aqueous In-P scission with OH⁻ as the etching species (In(OH)2(H2O)-PH2 cluster for InP), 1 further explicit water, etchant at 1 mol/L, hydrolysis by LC-ωPBE-D3(BJ)/SMD//B3LYP-D4 (remark: this method missed its lab check; the change with temperature is unreliable; the metal has fewer neighbors than in many solids, so may react far more easily than its film; the metal may hold too few waters; with so few waters the barrier may be far off; ωB97M-V's barriers on metals are below measured ones) → log10 of the Eyring rate per bond in s⁻¹ (80 °C, 1 mol/L of etchant) -3.0
bixbyite In2O3 (space group Ia-3, No. 206), Se incorporated on the O sublattice, total magnetic moment 1 μB for q = +3 and 0 μB for q = +2, metastable configuration at q = +3 by DD-r2SCAN (remark: it has rearranged away from the named sites; one charge is never the lowest (negative U); such barriers missed their lab check, and real ones can be far lower) → Marcus capture barrier (electron capture at charge +3) 1.52 eV
Ta(CH3)2Cl2* dissociation into Ta(CH3)Cl2* + CH3* on the nitrogen-terminated (10-11) surface of ε-TaN by rev-vdW-DF2 (remark: this method missed its lab check; an earlier saddle may be higher) → activation barrier from the adsorbed reactant 0.33 eV
hexagonal ZrB2 (space group P6/mmm, No. 191), interstitial F atom, most favorable position, F surrounded by 3 Zr and 8 B atoms, supplied by HF decomposition with H2 evolution by DFT-r2SCAN (remark: not checked against measurements) → solution energy (without zero-point energy) 5.47 eV, solution energy (with zero-point energy) 5.45 eV
layered hexagonal (held flat) ZnO with Li on 8.33% of the cation sites and Al on 8.33% of the cation sites, stress-free, one quasi-random Zn40Li4Al4O48 cell by HSE06 on r2SCAN+rVV10 geometries (remark: this method missed its lab check) → theoretical band gap (counting any defect levels) 2.71 eV
[Te(C6H5O7)(OH)4]⁻ = [TeO(C6H5O7)(OH)3]²⁻ + H⁺ (aqueous), ligand, in any protonation state: citrate by r2SCAN-D4/SMD//B3LYP-D4 with 12 explicit outer waters (remark: the same calculation in ωB97M-V/SMD missed its lab check; the method's mean absolute error on like measurements is 2.6 log units) → pKa at 25 °C 2.7
reaction Co(tmeda)Cl2(g) + 5/3 Al(CH3)3(g) → CoAl(s) + 2/3 AlCl3(g) + 9/2 C2H4(g) + 2 HCN(g) + 11/2 H2(g), tmeda: tetramethylethylenediamine by ωB97M-V with measured sublimation enthalpies and rev-vdW-DF2's formation energy of the solid (remark: this method missed its lab check) → reaction enthalpy at 298 K 5.05 eV
an As vacancy near the interface of Al2O3 on cation-terminated In0.5Ga0.5As(001), 4.9 Å into the In0.5Ga0.5As from interface 1, the upper cation-terminated (001) face of In0.5Ga0.5As against Al2O3, at a site bonded to 2 Ga + 2 In by DFT-HSE06 (remark: one site in one model; one charge is only metastable; the defect moves or rebonds away from this site; this method missed its lab check; includes rebonding) → mass-weighted displacement ΔQ between the charge states (-1/-3) 14.2 amu^½ Å
WC (space group P-6m2), Pd migration by the vacancy mechanism, on C's site, paired with a vacancy of C by DFT-r2SCAN → Bader charge of Pd (at the transition state) -0.55 e, magnetic moment of Pd (at the transition state) 0 μB, relaxation volume (at the transition state) 14.9 Å³, shortest Pd-C distance (at the transition state) 2.10 Å, shortest Pd-W distance (at the transition state) 2.26 Å
atomic Cl adsorbed on Si-terminated CoSi2(111) precovered with 2.7 Me-amd per nm², 1.49 nm² cell, Me-amd: N,N'-dimethylacetamidinate by rev-vdW-DF2 (remark: the layer rearranges into a lower form than its reference; the layer has a lower arrangement that the search missed) → net Bader charge on the adsorbate -0.75 e, work function change on adsorption 0.22 eV, highest harmonic wavenumber of the adsorbate 220 cm-1
beta-Si3N4 (space group P63/m, No. 176), Rh incorporated on the Si sublattice, charge 0, spin 1/2, about Cs symmetry, nucleus: N with 3 Si at 1.72 Å, 4.41 Å from the atom with the most spin by DD-PBE0 on HSE06 geometries → isotropic ¹⁴N hyperfine coupling a 3.99 MHz, axial ¹⁴N hyperfine coupling b (A∥ = a + 2b) 0.96 MHz, quadrupole coupling eQVzz/h of ¹⁴N -2.20 MHz, net spin on the atom (in its Voronoi cell) 0.017 electrons
product complex (PC) for the ligand exchange ReCl5(g) + AlI3(g) → ReCl4I(g) + AlClI2(g), triplet state by ωB97M-V//ωB97X-D3(BJ) (remark: not checked against measurements; strong spin-orbit coupling is left out) → enthalpy at 298 K relative to the separated reactants -114.3 kJ/mol
amorphous Ga-Zn-O with Ga:Zn = 1:2, Zn atom (bonded to 4 O; 2.94 Å from the defect) at an O vacancy with one H 3.9 Å away (charge -1; as H on metal; the missing O was bonded to 4 Zn; the metals nearest to the vacant site are Zn at 1.6 Å, Zn at 1.8 Å, Zn at 1.9 Å, Zn at 2.1 Å and Zn at 2.9 Å) by DFT-r2SCAN (remark: not checked against measurements; a learned potential made the glass; it may ionize in a larger cell; metals trap two of the electrons, and in HSE06 such forms are almost never as stable as charge +1; without the cell's charged background, about 0.2 eV higher per unit of positive charge; with the core hole its sign may differ) → initial-state Zn 1s binding-energy shift (relative to its element's mean in the defect-free film) -0.05 eV, initial-state Zn 1s binding-energy shift (relative to the same atom without the defect) 0.11 eV
nickel at the coincidence-lattice interface of molybdenum (110) with the nitrogen-terminated (0001) face of WC-type TaN, areal solute density 1/1.05 nm⁻², commensurate 15:14 surface cells, θ = 0.4°, ε(TaN) = 1.4%, -0.7% by DFT-r2SCAN (remark: not checked against measurements; an idealized interface, with no sites tried inside the TaN; the fracture surfaces are metastable) → free-surface segregation energy from a substitutional site in bulk Mo (negative if bound) (solute on the Mo fracture surface) -1.46 eV
the gas-phase protolysis SiH(N(CH3)2)3 + HCOOH → SiH(N(CH3)2)2(OCHO) + HN(CH3)2 by PBE0-D3(BJ)//ωB97X-D3(BJ) (remark: the same calculation in ωB97M-V missed its lab check on activation energies) → activation enthalpy at 298 K (from separated reactants, singlet path) -29.3 kJ/mol
layer of adsorbed AlCl on aluminum-terminated Ni2Al3 (10-11), surface cell area 1.21 nm² by optB88-vdW//rev-vdW-DF2 (remark: not checked against measurements) → mean adsorption energy per adsorbate (negative if bound) (0.8 per nm²) -2.19 eV, mean adsorption energy per adsorbate (negative if bound) (5.8 per nm²) -2.03 eV, mean adsorption energy per adsorbate (negative if bound) (8.3 per nm²) -1.92 eV, mean adsorption energy per adsorbate (negative if bound) (9.9 per nm²) -1.79 eV
monoclinic InGaZnO4 (space group P2/m, No. 10), interstitial F atom complexed with W incorporated on the In sublattice, Ga and Zn ordered in rows, charge +1, spin 1/2, on the In site with 6 O at a mean 2.19 Å, about Cs symmetry, nucleus: In with 6 O at 2.14 to 2.24 Å, 3.31 Å from the atom with the most spin, mean of 2 alike by PBEsol on HSE06 geometries (remark: sensitive to the k-mesh) → quadrupole coupling eQVzz/h of ¹¹⁵In 186 MHz, net spin on the atom (in its Voronoi cell) 0.034 electrons
bare Cu(111) slab, C atom (in CH3Cd; bonded to 3 H and Cd) of reacted CdMe2 (split into CH3Cd (on Cu) and CH3 (on Cu)), at a coverage of 1.14/nm² by r2SCAN ΔSCF on r2SCAN+rVV10 geometries (remark: not checked against measurements; other products may be lower) → initial-state part of the C 1s shift (relative to C bonded to 3 H and Cd in gaseous CdMe2, after adding the adsorbate-free surface's work function) 0.64 eV
amorphous In-Ga oxide (In:Ga = 2:1), Ga atom (neighbours O at 1.91, 1.92, 1.94 and 2.08 Å; H at 1.65 Å; nearest metal In at 3.15 Å; 1.65 Å from the defect) at an O vacancy holding one H (charge -1; as H on metal; the missing O was bonded to 1 In and 2 Ga; nearest metals Ga at 1.8 Å, Ga at 2.0 Å, In at 2.4 Å, Ga at 2.8 Å and In at 3.1 Å) by LAK ΔSCF on r2SCAN geometries (remark: not checked against measurements; a learned potential made the glass; it may ionize in a larger cell; metals trap two of the electrons, and in HSE06 such forms are almost never as stable as charge +1; without the cell's charged background, about 0.2 eV higher per unit of positive charge) → core-level Ga 2p binding-energy shift (relative to its element's mean in the defect-free film) -0.25 eV
a-Ga-Zn-O (Ga:Zn = 1:5) containing an H_i defect, realization no. 2 of the 150-atom cell by DFT-HSE06 (remark: a learned potential made the glass; not checked against measurements; the RPA puts such levels lower in energy) → transition level below conduction band (+1/-1, between each charge's most stable site, counting only the hydride at -1) -0.52 eV, transition level below conduction band (+1/-1, between each charge's most stable site) -0.52 eV
bare NiSi(010), in the setting Pnma, whose b is the shortest axis, N atom (bonded to 2 H and C, and to Si of the surface) of intact adsorbed tBuNH2, coverage 0.89 per nm² by r2SCAN on r2SCAN+rVV10 geometries (remark: the thin slab distorts; the surface is metastable, as it has a lower form) → Bader charge of N (ground state) -1.39 e, Bader charge of N (with the core hole, counting its charge) -1.42 e, adsorbate's gain of Bader electrons with the core hole (which overstates the charge transfer) 0.42
otherwise bare β2(2×4)-reconstructed GaAs(001) surface, reaction SiH3* → SiH2* + H* (decomposition of an adsorbed fragment; the group's H moves to a surface As atom that is three or more bonds from its site, and its Si atom bonds to a surface Ga atom that is two bonds from its site) at a threefold atom at the trench's edge and the dimer atom that it bears (Ga-SiH3 and As-H), 2.55 nm² surface cell by r2SCAN+rVV10 (remark: this method missed its lab check on barriers) → activation barrier 1.73 eV, reverse barrier 0.83 eV
beta-Ga2O3 (space group C2/m), Pd on Ga's site, on the Ga site with 6 O neighbours at a mean 2.00 Å, net spin 1 μB at charge 0 and 2 μB at charge -1 by DFT-r2SCAN → mass-weighted displacement ΔQ between the charge states (0/-1) 1.91 amu^½ Å, largest displacement of an atom between the charge states (0/-1) 0.18 Å
freestanding Hf0.5Zr0.5O2 membrane with (100) faces and 6 cation layers, derived from the polar oIII polymorph (Pca2_1), polar direction c, Hf and Zr on alternate planes, 1×2 cell, adsorbate-free, 2 Ga on the Hf sublattice with 1 O vacancy per 51 Å² cell, dopants in the innermost layers by r2SCAN on r2SCAN+rVV10 geometries (remark: not checked against measurements; the doped film is only metastable; its sign can depend on which middle layer the dopants took) → change on doping in the vacuum-level step (face with the higher vacuum level before doping minus face with the lower vacuum level before doping) 0.67 eV
thermal ALD of Ru on Ru(10-11) from Ru(C2H5)Cp(CO)2, then O2, doses: 10 Pa for 2 s then 100 Pa for 10 s, with 5 s purges by a mean-field microkinetic model on r2SCAN+rVV10//rev-vdW-DF2 (worse than guessing on published processes) (remark: this model missed its lab check; the model has no sink for the precursor's carbon, so any that stays limits growth; no sign that the precursor is stable; saturation is unsure, as dense layers rebuild the surface) → highest temperature of the ALD window (scanned from 50 to 400 °C) 400 °C
tetragonal Pt2Si (space group I4/mmm, No. 139), under (011)[11-1] shear, all other stress components relaxed by DFT-r2SCAN → distance between the Pt-Pt neighbours that the load stretches most (at 5.2% shear strain) 2.845 Å
A-La2O3, Sr incorporated on the La sublattice complexed with Hf incorporated on the La sublattice, charge +1, spin 1/2, about C1 symmetry, nucleus: Sr with 6 O at 2.41 to 2.76 Å, part of the defect, 5.46 Å from the atom with the most spin by r2SCAN on HSE06 geometries (remark: a lower, rearranged state exists) → quadrupole coupling eQVzz/h of ⁸⁷Sr 80.6 MHz, net spin on the atom (in its Voronoi cell) 0.000 electrons
monoclinic ZrO2, interstitial C atom, total magnetic moment 1 μB for q = -1 and 0 μB for q = -2, metastable configuration at q = -2 by r2SCAN + one-dimensional multiphonon theory with HSE06 coupling (remark: one charge is never the lowest (negative U); the host also self-traps holes; other routes probably dominate; such values missed their lab check badly, and real capture can be far faster) → direct multiphonon capture cross-section at 300 K (hole capture at charge -2) 2.1e-20 cm²
gaseous RhCl2(NH2), name: amidodichlororhodium by binary-encounter-Bethe (BEB) theory on G0W0 levels//ωB97X-D3(BJ) (remark: not checked against measurements; a ground state's spin is unsure) → peak total electron-impact ionization cross section 15.9 Å², electron energy at the peak of the ionization cross section 73 eV
aqueous-phase rupture of the Si-H bond of Si(OSiH3)2(SiH3)-H (Si native oxide cluster) by OH⁻ accompanied by N(CH3)4⁺, associative reaction path, 1 M etchant as a preformed complex, 3 added explicit waters by PBE0-D3(BJ)/SMD//B3LYP-D4 (remark: this method missed its lab check) → Gibbs energy of the reactant complex relative to the separated reactants (25 °C) 26.8 kJ/mol, Gibbs energy of the first transition state relative to the separated reactants (Si-O forms and H transfer, 25 °C) 35.0 kJ/mol, Gibbs energy of the first intermediate relative to the separated reactants (adduct, 25 °C) -6.8 kJ/mol, Gibbs energy of the second transition state relative to the separated reactants (Si-H breaks, 25 °C) 13.5 kJ/mol, Gibbs energy of the second intermediate relative to the separated reactants (with the bond broken and a new group on the center, 25 °C) 0.5 kJ/mol, Gibbs energy of the product complex relative to the separated reactants (25 °C) -103.2 kJ/mol
α-cristobalite SiO2(101) with 4.9 single silanols per nm², band of the bend of OH bonded to B and Hf (the higher in wavenumber of 2 such; one mode per cell) at the reacting site after the step B-O-H* + HfCl4 → B-O-HfCl3* + HCl (earlier: BCl3 binds at O-H and loses Cl as HCl, then H2O replaces the grafted group's Cl with OH, releasing HCl (twice)), 1.6 nm² cell by rev-vdW-DF2 (remark: not checked against measurements; the product may have lower forms) → infrared intensity (per cell, field normal to the surface) 8.2 km/mol
HfZrO4 (space group Pc), C on O's site next to Ga on Hf's site, an ordered alloy, in its lowest form at each charge by DFT-r2SCAN (remark: not checked against measurements) → relaxation volume (charge -3, Fermi level at the valence band top) 10.1 Å³, relaxation volume (charge -3, Fermi level at the conduction band bottom) 3.8 Å³, slope of the formation energy with tensile biaxial strain in the (001) plane (charge -3, Fermi level at the valence band top) -128 meV/%, slope of the formation energy with tensile strain under uniaxial stress along [100] (charge -3, Fermi level at the valence band top) 34 meV/%